With WC, we obtain for Ti2FeRuAl4 (P-4m2) (remark: doubtful: it includes the strain energy of another functional's geometry) an energy of mixing from TiRuAl2 and TiFeAl2 in the F-43m structure of 3.520 meV/atom.